In0.633Bi0.367N [P63mc], random alloy / r2SCAN (remark: The cell didn't keep the structure that is given, since its atoms moved up to 1.6 Å from their sites, so its values are those of a distorted form) / average length of the indium–nitrogen bonds in this structure 2.18 Å / average length of the bismuth–nitrogen bonds in this structure 2.44 Å
SrHfₓSn₁₋ₓO₃ (x = 0.5) [No. 140], random substitutional alloy / r2SCAN (remark: The cell didn't keep the structure that is given, since the atoms of one kind of site moved 0.32 Å together, so its values are those of a distorted form) / average length of the hafnium–oxygen bonds in this structure 2.07 Å / average length of the tin–oxygen bonds in this structure 2.06 Å
PbₓLa₁₋ₓS (x = 0.733) [No. 225], random substitutional alloy / r²SCAN+rVV10 (remark: The cell didn't keep the structure that is given, since its atoms lie 0.37 Å (rms) from their sites and it was strained by 5%, so its values are those of a distorted form) / average length of the lead–sulfur bonds in this structure 3.09 Å / average length of the lanthanum–sulfur bonds in this structure 2.92 Å
(CuₓP₁₋ₓ)₂O (x = 0.625) [No. 224], random substitutional alloy / r2SCAN (remark: The cell didn't keep the structure that is given, since its atoms moved up to 3.6 Å from their sites and it was strained by 7%, so its values are those of a distorted form) / average length of the copper–oxygen bonds in this structure 2.41 Å / average length of the phosphorus–oxygen bonds in this structure 2.62 Å